Calculated properties

Task: estimate the PET-OMat-S (machine-learned potential) result for Ru substituting for Ti in Rb2TiF5 in P4/mmm (1 in 4).
Answer: energy of substitution 6.15 eV

Q: What does DFT-r2SCAN give for a ruthenium-on-molybdenum substitution in trigonal TaWMoN3 in P3, No. 143 (1 in 6)?
A: The energy of substitution is 0.19 eV.